Computed values

| formula | space group | theory | formation energy [eV/atom] |
|---|---|---|---|
| InGe$_2$SbTe$_5$ | No. 156 | r2SCAN+rVV10 | -0.14 |